DFT results

monoclinic ZrO2 in P21/c, Cu on Zr's site by r²SCAN (remark: the spin is unsure) -> number of unpaired electrons in the +3 charge state 0.0, number of unpaired electrons in the +2 charge state 1, number of unpaired electrons in the +1 charge state 0.0, number of unpaired electrons in the -2 charge state 1, number of unpaired electrons in the -3 charge state 0.0, Cu site-projected magnetic moment inside the PAW augmentation sphere, defect charge +2 0.03 Bohr magnetons
β-silicon carbide, scandium substituting for silicon (Sc_Si) by r²SCAN -> number of unpaired electrons in the 0 charge state 1, number of unpaired electrons in the -1 charge state 0.0